First-principles data

Compound & Symmetry & System & Functional & Remark & Highest Γ-point phonon frequency [cm⁻¹] \\
\hline
hexagonal Mn$_{3}$Ge & - & under uniaxial strain of -2.25% in the [0001] direction & DFT (PBEsol) & without LO-TO splitting & 330 \\
rhombohedral Hg$_{4}$CaS$_{3}$Te$_{2}$ & R3m, #160 & - & r2SCAN meta-GGA & without LO-TO splitting & 272 \\
Be2SSe & P-4m2 & +1% biaxial strain in the (100) plane & r2SCAN meta-GGA & without LO-TO splitting & 624 \\
FeSi2 & Fm-3m & +2.4% biaxial strain in the (001) plane & DFT (PBEsol) & without LO-TO splitting & 341 \\
Co3Ge & Pm-3m & - & HSE06 hybrid DFT & without LO-TO splitting & 277 \\
trigonal Ga$_{2}$Tl$_{2}$S$_{3}$Te & P3m1, #156 & at 2 GPa & rVV10 & without LO-TO splitting & 265 \\
trigonal Al$_{2}$PAs & P3m1, #156 & with the lattice vectors of Ga$_{2}$PAs & PET-OMat-S (machine-learned potential) & without LO-TO splitting & 447 \\
trigonal Sn$_{3}$SeS$_{5}$ & P3m1, #156 & - & HSE06+D3(BJ) & without LO-TO splitting & 371 \\
trigonal CaBaSi$_{4}$ & P$\bar{3}$m1, #164 & - & PET-OMat-S (machine-learned potential) & without LO-TO splitting & 414 \\
monoclinic Ga$_{3}$AlSc$_{4}$ & Cm, #8 & at 10 GPa & DFT (PBEsol) & without LO-TO splitting & 381 \\
trigonal K$_{3}$ClBr$_{2}$ & P$\bar{3}$m1, #164 & - & HSE06 hybrid DFT & without LO-TO splitting & 162 \\
Cd4ZnS3Se2 & Imm2 & - & DFT (PBEsol) & without LO-TO splitting & 306 \\
Hf3Sb & Pm-3m & - & DFT-LDA & without LO-TO splitting & 166 \\
rhombohedral PtZnLa$_{2}$O$_{6}$ & R$\bar{3}$, #148 & - & r2SCAN meta-GGA & without LO-TO splitting & 662 \\
Al2 Cu2 S1 Se1 Te2 & C2 & under uniaxial strain of +3% in the [010] direction & DFT (PBEsol) & without LO-TO splitting & 376 \\
orthorhombic HRhS$_{2}$ & Pmn2$_{1}$, #31 & +2% isotropic strain within the (010) plane & HSE06+D3 & without LO-TO splitting & 2676 \\
La3PS2 & Immm & - & HSE06 hybrid DFT & without LO-TO splitting & 273 \\
hexagonal Al$_{2}$CoSi & P6$_{3}$/mmc, #194 & - & DFT (PBEsol) & without LO-TO splitting & 416 \\
orthorhombic Ga$_{2}$InSbAs$_{4}$ & Pmm2, #25 & - & MACE-MPA-0 (machine-learned potential) & without LO-TO splitting & 232 \\
hexagonal YCuGe & P6$_{3}$mc, #186 & with the lattice vectors of CuYSn & r2SCAN meta-GGA & without LO-TO splitting & 186 \\
monoclinic NiPt$_{2}$Co & P2/m, #10 & - & HSE12 & without LO-TO splitting & 248 \\
trigonal AlGa$_{3}$SbAs$_{3}$ & P3m1, #156 & - & DFT (PBEsol) & without LO-TO splitting & 352 \\
trigonal SnCd$_{5}$S$_{5}$Te & P3m1, #156 & - & r2SCAN meta-GGA & without LO-TO splitting & 256 \\
orthorhombic PbNi$_{2}$Sc$_{2}$ & Immm, #71 & - & DFT (PBEsol) & without LO-TO splitting & 266 \\
rhombohedral SnPd$_{5}$ & R32, #155 & - & DFT (PBEsol) & without LO-TO splitting & 211 \\
tetragonal Pd$_{3}$ScMg$_{2}$ & P4/mmm, #123 & under uniaxial strain of +1.5% in the [110] direction & PET-OMAD-S (machine-learned potential) & without LO-TO splitting & 304 \\
rhombohedral BiBa$_{2}$I & R$\bar{3}$m, #166 & - & PET-OMAD-S (machine-learned potential) & without LO-TO splitting & 95 \\
C15 Co$_{2}$Ti & Fd$\bar{3}$m, #227 & - & EAM (force field) & without LO-TO splitting & 414 \\
tetragonal CuK$_{4}$CsO$_{2}$Se & P4/mmm, #123 & uniaxial ε_[001] = +1.5%, ε$_{⊥}$ = 0 & DFT (PBEsol) & without LO-TO splitting & 617 \\
tetragonal SnNi$_{6}$Ta & P4/mmm, #123 & -2% isotropic strain within the (110) plane & PET-OMat-S (machine-learned potential) & without LO-TO splitting & 266 \\
hexagonal InScS$_{2}$ & P6$_{3}$/mmc, #194 & -4.5% isotropic strain within the (0001) plane & DFT (PBEsol) & without LO-TO splitting & 397 \\
orthorhombic Zn$_{4}$SnTe$_{5}$ & Imm2, #44 & - & HSE06 hybrid DFT & without LO-TO splitting & 185 \\